1. V₂MnBr₆ in C2/m, 2D sheet, 1-layer: optB86b-vdW (remark: not the ground state) magnetic moment 1.22 μB/atom
2. MnPt₃Cu(001) surface in Cmcm, film thickness 7.7 Å: r2SCAN meta-GGA (remark: not the ground state) magnetic moment 0.94 μB/atom
3. FeN4 in P-1, (110) surface, 5.3 Å film: r2SCAN meta-GGA magnetic moment 0.54 μB/atom
4. VCu₂Ni in I4̄m2: r2SCAN meta-GGA magnetic moment 0.39 μB/atom
5. Mo2VO6 in P42/mnm, (001) surface, 12.5 Å film: r2SCAN meta-GGA (remark: doubtful: the cell's symmetry or starting geometry may have kept it from a lower structure) magnetic moment 0.16 μB/atom
6. Rb₂CoF₄(001) surface in I4/mmm, film thickness 13.7 Å: BLYP magnetic moment 0.43 μB/atom
7. PdFeOTe in P4/nmm: BEEF-vdW magnetic moment 0.79 μB/atom
8. CoNi₅(110) surface in P4/mmm, film thickness 3.5 Å: DFT (PBEsol) magnetic moment 0.88 μB/atom
9. MnRhSb in F-43m: PBEsol+SOC magnetic moment 1.12 μB/atom [expt.: saturation moment per atom 1.21 μB (C1_b half-Heusler)]
10. RuNiCu(010) surface in Imm2, film thickness 9.0 Å: optB86b-vdW magnetic moment 0.29 μB/atom
11. CoPt₂Ni(100) surface in I4/mmm, film thickness 5.7 Å: HSE06 hybrid DFT (remark: doubtful: the cells may be in different spin or electronic states, so their differences needn't come from the stated change) magnetic moment 1.06 μB/atom
12. FrCrSe₂(112̄0) surface in R3̄m, film thickness 3.9 Å: r2SCAN meta-GGA magnetic moment 0.75 μB/atom